Calculated properties

compound & system & functional & remark & result \\
\hline
the reaction HCHO* → CH2* + O* on Mo(110) precovered with 4.5 N(CH3)2 per nm² & 1.12 nm² cell & rev-vdW-DF2 & this method missed its lab check on clean surfaces' barriers; the layer rearranges into a higher form than its reference, and a lower one may exist; any barrier to entering the layer is left out & E$_{a}$,app (from the gas-phase reactant) -1.15 eV \\
elementary step CH$_{3}$CH$_{2}$CH$_{2}$CH$_{3}$* → CH$_{3}$CH$_{2}$CH$_{2}$CH$_{2}$* + H* at the Al/Ru-terminated (110) surface of RuAl & - & RPBE//rev-vdW-DF2 & - & E$_{a}$,app (from the gas-phase reactant) 0.99 eV \\
reaction Ru(CH2CHCHCH2)(PhEt)* → Ru(CH2CHCCH2)(PhEt)* + H* on Ru(10-15) precovered with 1.2 PhEt per nm² & 1.69 nm² cell, PhEt: ethylbenzene & rev-vdW-DF2 & this method missed its lab check on clean surfaces' barriers & E$_{a}$,app (from the gas-phase reactant) -4.30 eV \\
reaction SiH$_{3}$N(CH$_{3}$)$_{2}$* → N(CH$_{3}$)$_{2}$* + SiH$_{3}$* on Si-terminated tetragonal WSi$_{2}$(112) precovered with 18.5 W per nm² & slab area 1.24 × 10⁻¹⁴ cm² per cell & optB88-vdW//rev-vdW-DF2 & the same calculation in rev-vdW-DF2 missed its lab check on clean surfaces' barriers; the barrier may be too high, as the path starts above the reactants' lowest state; the layer is metastable; further bonds break past the saddle & E$_{a}$,app (from the gas-phase reactant) -2.71 eV \\
the reaction RhCl(CO)2* → RhCl(CO)* + CO* on Rh(211) precovered with 7.5 O per nm² & 1.07 nm² cell & rev-vdW-DF2 & this method missed its lab check on clean surfaces' barriers; the barrier may be too high, as the path starts above the reactants' lowest state; the layer rearranges into a higher form than its reference, and a lower one may exist & E$_{a}$,app (from the gas-phase reactant) -2.34 eV; change in apparent activation energy relative to the clean surface, both measured from the gas phase 2.00 eV \\
the reaction CF3CHCHC(CF3)O* → CF3CCHC(CF3)O* + H* on Al/Cu-terminated θ-CuAl2(101) & - & r2SCAN+rVV10//rev-vdW-DF2 & the same calculation in rev-vdW-DF2 missed its lab check & E$_{a}$,app (from the gas-phase reactant) -1.10 eV \\
H loss from SiH$_{3}$N(CH$_{3}$)$_{2}$* to give SiH$_{2}$N(CH$_{3}$)$_{2}$* and H* on the Si-terminated (10$\bar{1}$2) facet of TaSi$_{2}$ already carrying 7.9 Cl adatoms per nm² & slab area 1.53 × 10⁻¹⁴ cm² per cell & r2SCAN+rVV10//rev-vdW-DF2 & the same calculation in rev-vdW-DF2 missed its lab check on clean surfaces' barriers; the layer has a lower arrangement that the search missed; the surface itself rearranges; the layer rearranges into a higher form than its reference, and a lower one may exist; may include a further rebuilding of the surface; any barrier to entering the layer is left out & E$_{a}$,app (from the gas-phase reactant) -0.53 eV \\
the reaction Ti(CH3CH(CH3)O)4* → Ti(CH3CH(CH3)O)3* + CH3CH(CH3)O* on Si-terminated C54-TiSi2(111) precovered with 4.4 I per nm² & 1.82 nm² cell & rev-vdW-DF2 & this method missed its lab check on clean surfaces' barriers; the surface itself rearranges; the layer rearranges into a higher form than its reference, and a lower one may exist; any barrier to entering the layer is left out; only an estimate, as no saddle converged & E$_{a}$,app (from the gas-phase reactant) -0.04 eV \\
reaction Ir(hfac)(CO)2* → Ir(hfac)(CO)* + CO* on Ir(211) precovered with 7.7 CO per nm² & 1.82 nm² cell, hfac: hexafluoroacetylacetonate & r2SCAN+rVV10//rev-vdW-DF2 & the same calculation in rev-vdW-DF2 missed its lab check on clean surfaces' barriers & E$_{a}$,app (from the gas-phase reactant) -2.05 eV; change in apparent activation energy relative to the clean surface, both measured from the gas phase 2.95 eV \\
reaction Ni(Me-amd)2* → Ni(Me-amd)* + Me-amd* on Al/Ni-terminated NiAl(110) precovered with 21.9 Ni per nm² & 1.64 nm² cell, Me-amd: N,N'-dimethylacetamidinate & RPBE//rev-vdW-DF2 & may include the slab's own magnetism; DFT didn't follow the whole path & E$_{a}$,app (from the gas-phase reactant) -1.85 eV \\
the reaction MoF6* → MoF5* + F* on Si-terminated tetragonal MoSi2(112) precovered with 19.4 Mo per nm² & 1.24 nm² cell & rev-vdW-DF2 & this method missed its lab check on clean surfaces' barriers; further bonds break past the saddle & E$_{a}$,app (from the gas-phase reactant) -5.41 eV \\
SiH$_{3}$N(CH$_{3}$)$_{2}$* → SiH$_{2}$N(CH$_{3}$)$_{2}$* + H* on Ni/Si-terminated NiSi(111) with 1.9 (EtCp) per nm² already adsorbed & slab area 1.54 × 10⁻¹⁴ cm² per cell & rev-vdW-DF2 & this method missed its lab check on clean surfaces' barriers; the saddle has no imaginary mode on a rigid slab; any barrier to entering the layer is left out; the saddle is mainly another motion than the bond's breaking & E$_{a}$,app (from the gas-phase reactant) -0.63 eV \\